formula & case & theory & remark & result \\
\hline
amorphous phase of InGaZnO$_4$ (3 K/ps quench) & O atom (neighbours Ga at 1.77 Å (which has 3 O), Ga at 1.83 Å (4 O), Zn at 2.08 Å (5 O); 3.12 Å from the defect) at an O vacancy (charge +2; the missing O was bonded to 1 In, 1 Ga and 1 Zn; nearest metals In at 2.1 Å, Ga at 2.4 Å, Zn at 2.7 Å, Ga at 3.6 Å and Ga at 3.7 Å) & HSE06 ΔSCF on r2SCAN geometries & not checked against measurements; a learned potential made the glass; includes a lasting rearrangement of the glass; without the cell's charged background, about 0.2 eV higher per unit of positive charge & core-level O 1s binding-energy shift (relative to its element's mean in the defect-free film) 1.30 eV \\
clean AlAs(001)-c(4×4)β & reaction InCH3(g) → InCH3* (adsorption of a growth species), 1.28 nm² cell & rev-vdW-DF2//r2SCAN+rVV10 & not checked against measurements; a bond of the slab itself opens & adsorption energy (negative if bound) -1.58 eV \\
amorphous Ga-Zn oxide (Ga:Zn = 5:1) & Ga atom (neighbours O at 1.81, 1.85 and 1.85 Å; H at 1.62 Å; nearest metal Ga at 3.09 Å; 1.62 Å from the defect) at an O vacancy holding two H (charge 0; as two H on metals; the missing O was bonded to 3 Ga; nearest metals Ga at 1.8 Å, Ga at 2.1 Å, Ga at 2.2 Å, Ga at 3.1 Å and Zn at 3.4 Å) & r2SCAN & such values missed their lab check; a learned potential made the glass & quadrupole coupling C_Q of ⁷¹Ga -9.8 MHz; field-gradient asymmetry η 0.75 \\
α-Ge & substitutional Ta impurity, at the measured lattice, charge -1, spin 1, about Td symmetry, nucleus: Ge with 4 Ge at 2.44 to 2.45 Å, 4.03 Å from the atom with the most spin, mean of 12 alike & DD-PBE0 on HSE06 geometries & the isotropic part lacks core polarization & isotropic ⁷³Ge hyperfine coupling a -12.1 MHz; axial ⁷³Ge hyperfine coupling b (A∥ = a + 2b) -0.29 MHz \\